compound & space group & case & method & remark & result \\
\hline
atomic P adsorbate on the Mo$_{5}$Si$_{3}$(110) surface with Si termination & - & - & rev-vdW-DF2 & - & net adsorbate charge (Bader partitioning of the electron density) -0.68 e; adsorption-induced work function shift Δφ for a surface area of 1.01 nm² per adsorbate 0.09 eV; highest unscaled harmonic adsorbate frequency ω$_{max}$ 343 cm-1 \\
cubic Y$_{2}$O$_{3}$ & Ia$\bar{3}$ & point defect Zn$_\text{Y}$, net charge -2, electron spin 1/2, host Y site with 6 bonds to O averaging 2.28 Å, symmetry close to C1 & DD-PBE0 on HSE06 geometries & this charge is never the stable one & N↑ − N↓ summed over all O atoms 0.38 electrons; N↑ − N↓ summed over all Y atoms 0.28 electrons; N↑ − N↓ summed over all Zn atoms 0.34 electrons \\
amorphous In-Ga oxide (In:Ga = 1:1) & - & O atom (bonded to 1 In and 3 Ga; 3.52 Å from the defect) at interstitial H (charge -1; as a hydroxyl; nearest metals Ga at 2.4 Å, In at 2.7 Å, In at 2.8 Å, Ga at 3.0 Å and Ga at 3.1 Å) & HSE06 on r2SCAN geometries & such values missed their lab check; a learned potential made the glass; it may ionize in a larger cell; metals trap two of the electrons, and in HSE06 such forms are almost never as stable as charge +1; the sign means little, as η is near 1 & ¹⁷O QCC (C_Q) -3.72 MHz \\
reaction TaCp(CO)4* → Ta(cyclo[CCHCHCHCH])(CO)4* + H* on N-terminated ε-TaN(10-11) & - & - & harmonic transition-state theory on rev-vdW-DF2 & this method missed its lab check on barriers; an adsorbate's ring lies on the surface, and has nearly left its metal; a lower path, on which other bonds change too, may exist & log10 of the reverse rate constant in s⁻¹ at 300 °C, per site at unit coverages -4.7 \\
gaseous Te(SH) & - & name: (sulfanyl)tellurium & binary-encounter-Bethe (BEB) theory on G0W0 levels//ωB97X-D3(BJ) & not checked against measurements & total EI cross section (70 eV) 9.91 Å²; total EI cross section (100 eV) 8.98 Å²; total EI cross section (200 eV) 6.45 Å²; total EI cross section (500 eV) 3.50 Å²; total EI cross section (1000 eV) 2.05 Å² \\
the third transition state in the aqueous cleavage of the Si-F bond of Si(SiH3)3-F (a cluster model of silicon after a halogen's etch) by water & - & 2 further explicit waters, in pure water, associative path; at this point: Si-F breaks and 2 H transfers & B3LYP-D4/C-PCM & - & r(Si–F_leaving) 1.945 Å; abs(ν$_{imag}$) 528 cm-1 \\
one Re atom on unsupported monolayer h-BN with a hole formed by removing one N and its three neighbours, its 6 rim atoms each bonded to one H & - & as adsorbed, periodic sheet model with 74 atoms & r2SCAN+rVV10 & - & highest occupied level relative to vacuum on the atom side -4.81 eV; E$_{LUMO}$ − E$_{vac}$ (atom side) -3.04 eV \\
amorphous Ga-Zn oxide (Ga:Zn = 1:2) & - & Ga atom (bonded to 4 O; 3.82 Å from the defect) at an O vacancy (charge 0; the missing O was bonded to 1 Ga and 3 Zn; nearest metals Zn at 1.4 Å, Ga at 1.7 Å, Zn at 2.5 Å, Zn at 2.7 Å and Zn at 2.8 Å) & DFT (r2SCAN) & such values missed their lab check; a learned potential made the glass & ⁷¹Ga quadrupole coupling C_Q (eQV_zz/h) 20.0 MHz; quadrupolar asymmetry 0.72 \\